DFT results

Crystal; Theory; Remark; dTS(Ta-N), breaking bond [Å]; Imaginary frequency of the transition state (magnitude, rigid slab) [1/cm]; net atomic Bader charges summed over the adsorbate in the transition state [e]; Zero-point energy contribution to the forward activation barrier [eV]
Ta–ligand bond scission (Ta((CH3)3CNH2)(NH)* → Ta(NH)* + (CH3)3CNH2*) on the N termination of ε-TaN(10-11); rev-vdW-DF2; the barrier may be far too high, as the path may not begin at the reactant's lowest pose; 4.58; 62; 0.41; -0.07